Simulation summary

Q: What does r²SCAN give for Ti5S4 [I4/m]?
A: The resistivity at 300 K is 130.0 μΩ cm.

Task: estimate the r²SCAN result for rhombohedral ZrNb3C4 [R-3m, No. 166].
Answer: resistivity at 300 K 35.0 μΩ cm

Task: estimate the r²SCAN result for hexagonal NdMgPt [P-62m, No. 189].
Answer: resistivity at 300 K 61.0 μΩ cm

Task: estimate the PBEsol with spin–orbit coupling result for Ta3B4 [Immm].
Answer: resistivity at 300 K 11.0 μΩ cm

Q: What does r²SCAN give for orthorhombic Rh2Ge [Pnma, No. 62]?
A: The resistivity at 300 K is 60.0 μΩ cm.

Task: estimate the r²SCAN result for tetragonal LaPt2Zn2 [I4/mmm, No. 139].
Answer: resistivity at 300 K 20.0 μΩ cm

Task: estimate the r²SCAN result for tetragonal LaPtAuGa2 [P4/nmm, No. 129].
Answer: resistivity at 300 K 42.0 μΩ cm

Q: What does GGA-PBEsol give for ScFe4Ga4Al4 [I4/mmm]?
A: The resistivity at 300 K is 23.0 μΩ cm.

Q: What does r²SCAN give for Zr2NiAs [P21/m]?
A: The resistivity at 300 K is 50.0 μΩ cm.

Q: What does r²SCAN give for trigonal diniobium carbide (Nb2C) [P-3m1, No. 164]?
A: The resistivity at 300 K is 23.0 μΩ cm.
As measured, Nb2C (hcp, P63/mmc) has a resistivity of 65 μΩ cm (298 K).

Task: estimate the r²SCAN result for RuSn2 [I4/mcm].
Answer: resistivity at 300 K 19.0 μΩ cm

Task: estimate the PBEsol with spin–orbit coupling result for cubic Ca3Ir4Si4 [I-43m, No. 217].
Answer: resistivity at 300 K 140.0 μΩ cm